Crystal & Case & Theory & Remark & QCC C_Q for In-115 [MHz] \\
\hline
low-density amorphous structure of InGaZnO$_{4}$ at 4.75 grams per cubic centimetre & In atom (bonded to 6 O; 3.87 Å from the defect) at interstitial H (charge -1; as H on metal; nearest metals Ga at 1.7 Å, Zn at 1.7 Å, Zn at 3.4 Å, In at 3.6 Å and Zn at 3.6 Å) & HSE06 on r²SCAN geometries & such values missed their lab check, which had only other elements; a learned potential made the glass; usually not the lowest form at this charge & -206 \\